formula, space group, method, calculated bandgap [eV]
Li₂AuH₅, I4mm, HSE06, 0.90
Zn₃Cd₂In₂S₈, F222, r2SCAN, 1.75